HSE06 predicts that a random solid solution of Cu₂SiSe₁.₈₇₅S₁.₁₂₅ in Cc has a calculated band gap of 1.7 eV. r2SCAN predicts that the (101) surface of Cd2Si2As3P in C2 (ending in As over Cd2Si2AsP) has a surface energy of 0.7 J/m². r2SCAN predicts that the (110) surface of A15 Nb3Si in Pm-3n (ending in Nb over Nb and Nb) has a work function of 3.6 eV. r²SCAN with HSE06 band edges gives interstitial H in CaAlSiO4F in C2/c a transition level above valence band (+1/-1) of 4.66 eV and a transition level below conduction band (+1/-1) of 2.61 eV. r2SCAN gives the (11-2) surface of Ca2FeRhO6 in P-1 (ending in half a plane of O over Ca2FeRhO2) a tensile surface stress averaged over directions of 0.3 N/m. HSE06 predicts that a Hᵢ center in ordered AlSb₀.₇₅As₀.₂₅ in P4̄3m has a transition level above valence band (+1/-1) of 0.71 eV and a transition level below conduction band (+1/-1) of 0.73 eV. HSE06 predicts that Sn on Hf's site next to interstitial N in monoclinic HfO2 in P21/c has a net spin moment (charge +3) of 0 μB, a net spin moment (charge +2) of 1 μB, a net spin moment (charge +1) of 0 μB, a net spin moment (charge 0) of 1 μB, a net spin moment (charge -1) of 0 μB and a net spin moment (charge -3) of 0 μB. r²SCAN with HSE06 band edges gives a N(S) center in antifluorite Na₂S in Fm3̄m a unpaired electrons (charge +2) of 1, a unpaired electrons (charge +1) of 2, a unpaired electrons (charge 0) of 1 and a unpaired electrons (charge -1) of 0.00.